BiB4O6(OH)3 (P-1) / r2SCAN+rVV10 / volume: 10 Å³/atom